Simulation summary

[r2SCAN] 4H-SiC, carbon-on-silicon antisite adjacent to a nitrogen dopant on a carbon site, most stable geometry for each charge state (remark: not checked against measurements): transition level above valence band (+1/0) = 1.34 eV, pressure coefficient of the transition level's height above the valence band (+1/0) = 7 meV/GPa, pressure coefficient of the transition level's depth below the conduction band (+1/0) = -5 meV/GPa
[r2SCAN+rVV10] initially bare Ag(111), after adsorbing 10.4 H per nm², 0.86 nm² cell (remark: this method missed its lab check on level shifts): work function = 4.89 eV, change in work function from the unmodified surface = 0.38 eV
[r2SCAN + T-matrix] zinc-blende BP [F-43m], vacancy on B's site, charge -3 (remark: not checked against measurements; a lower structure may have been missed; this charge state may not be the stable one): lowest resonant phonon-scattering frequency (sharp or broad, from the scattering phase shifts) = 6.9 THz
[rev-vdW-DF2//r2SCAN+rVV10] Rh(111) with 1.0 F per nm² on its terrace, etch step *RhF3 + *F → RhF4(g) (the Rh is an adatom, and takes F from the terrace), 0.99 nm² cell (remark: not checked against measurements; a higher saddle may lie on the way; its electronic state is in doubt; r2SCAN+rVV10's magnetism here may be an artefact): reverse barrier (from the adsorbed products) = 0.45 eV
[r2SCAN] TaAl3 [I4/mmm], D022 structure, in tension along [111], other stresses relaxed (remark: past the first instability in r2SCAN): volume change (at 15% tensile strain) = 9.8 %, volume change (at 17.5% tensile strain) = 11.2 %, volume change (at 20% tensile strain) = 12.6 %, volume change (at 22.5% tensile strain) = 14.2 %, volume change (at 25% tensile strain) = 15.7 %, volume change (at 27.5% tensile strain) = 17.1 %
[harmonic transition-state theory on RPBE//rev-vdW-DF2] the reaction SiH3CH3* → SiH2CH3* + H* on Si-terminated MnP-type RhSi(011) (axes b < a < c) precovered with 12.6 Si per nm², 1.58 nm² cell (remark: the search may have missed a lower arrangement of the layer; the reactant is unbound in this method, so this means little): log10 of the forward rate constant in s⁻¹ (200 °C) = 4.9, log10 of the forward rate constant in s⁻¹ (300 °C) = 6.0, log10 of the forward rate constant in s⁻¹ (400 °C) = 6.9
[PBE0-D3(BJ) on r2SCAN+rVV10 geometries] a-SrTiO3, reaction Sr-O + NH3 → Sr-NH2 + H-O of one molecule with one Sr-O bond, lowest value found among bonds of this type (remark: the same calculation in r2SCAN+rVV10 missed its lab check on reaction energies; a learned potential made the glass; the search is unsure in glasses with a metal; the attacked bond doesn't fully break): reaction energy (from the free gas and the empty glass, negative if favourable) = 0.05 eV
[HSE06-D3(BJ)//r2SCAN+rVV10 with a ωB97M-V cluster correction] Ge(110), with one F on each top Ge atom, etch step (*Ge)(*GeF)GeF2 + F(g) → (*GeF)GeF3 + *Ge• (F• breaking the Ge-Ge back bond; once the site has reacted with 1 F2), 1.36 nm² cell (remark: not checked against measurements): reaction energy (from the separated reactants to the product) = -3.46 eV
[HSE06] Si2CN4 [#41], hydrogen dopant on a nitrogen site, 8b site, CN = 1 (C), d_avg = 1.21 Å (remark: a charge may not be stable; the carriers may be the host's own; the host's gap may be too narrow): transition level above valence band (-2/-3) = 5.64 eV, transition level below conduction band (-2/-3) = 0.14 eV
[ωB97M-V/SMD//B3LYP-D4] aqueous-phase SiH(GeH3)2-OH, starting structure, before any attack on the bond at the dash: Si-O Wiberg bond order (bond to the leaving group) = 0.74, intrinsic atomic orbital charge on the central Si = 0.78 e, intrinsic atomic orbital charge on the leaving O = -0.91 e, HOMO energy = -9.087 eV, LUMO energy (may be a diffuse state) = 0.900 eV
[r2SCAN] amorphous In-Ga-Zn oxide (In:Ga:Zn = 2:1:3), In atom (bonded to 6 O; 3.37 Å from the defect) at interstitial H (charge -1; as H on metal; nearest metals Zn at 1.6 Å, In at 1.9 Å, Zn at 2.4 Å, Zn at 2.5 Å and Ga at 2.9 Å) (remark: such values missed their lab check, which had only other elements; a learned potential made the glass; usually not the lowest form at this charge; the sign means little, as η is near 1): quadrupole coupling C_Q of ¹¹⁵In = 169 MHz, field-gradient asymmetry η = 0.90
[r2SCAN] HfZrO4 [#7], nitrogen dopant on an oxygen site adjacent to a tungsten dopant on a hafnium site, polar orthorhombic phase, Hf and Zr in alternate (001) planes, charge 0, at a 3-fold site of O, C1 symmetry, local vibrational mode: the only one, mainly a stretch of W-N (remark: its lab check passed, but had no case like this): harmonic wavenumber = 967 cm-1, harmonic wavenumber (¹⁵N in place of ¹⁴N at the defect's N) = 939 cm-1